Computed values

LDA run on manganese at a Σ3 (112)[1-10] symmetrical tilt grain boundary in face-centered cubic rhodium, substituting for Rh, 1.41 solute atoms per nm² (remark: the solute's site lies off the boundary plane) finished: magnetic moment of the Mn solute = 2.73 μB